RPBE predicts that a Si dangling bond (Si_2O≡Si•) near the interface of the HfO2/SiO2 stack with Si(001) (model 2) (0.5 Å into the Si from interface 1, the upper (001) face of Si against SiO2, total charge 0, reaction: Si• + HF → Si-F + H) (remark: one path at one site in one model; the released atom ends up bonded, not free; not checked against measurements) has a TS energy referenced to the separated reactants, neutral dangling bond and gas-phase HF of 0.86 eV and a ΔE_FS vs. DB⁰ + HF(g) of -1.80 eV.